r²SCAN gives an O atom (bonded to 1 Ga and 3 Zn; 3.00 Å from the defect) at an O vacancy (charge 0; the missing O was bonded to 1 In, 1 Ga and 1 Zn; nearest metals Ga at 1.5 Å, Zn at 1.7 Å, In at 2.1 Å, Ga at 2.8 Å and Ga at 3.3 Å) in low-density a-InGaZnO4 (ρ = 5.53 g/cm³) (remark: such values missed their lab check; a learned potential made the glass) an oxygen-17 quadrupolar coupling C_Q of -2.16 MHz and an electric field gradient asymmetry parameter of 0.36. r²SCAN gives an O atom (bonded to 3 In and 1 Zn at 2.07 to 2.22 Å) in amorphous 5:1:6 indium-gallium-zinc oxide (quenched structure 3, no defects) (remark: such values missed their lab check; a learned potential made the glass) an oxygen-17 quadrupolar coupling C_Q of 2.96 MHz and an electric field gradient asymmetry parameter of 0.41.